Calculated properties

| Crystal | Symmetry | Case | Functional | γ$_{surf}$ [J/m^2] |
|---|---|---|---|---|
| monoclinic RbAgHgSe$_{2}$ | C2/m | (010) slab, thickness t = 4.4 Å | r2SCAN meta-GGA | 0.2 |
| orthorhombic MgHg$_{2}$SSe$_{2}$ | Cmc2$_{1}$ | (010) slab, thickness t = 7.3 Å | r2SCAN meta-GGA | 0.3 |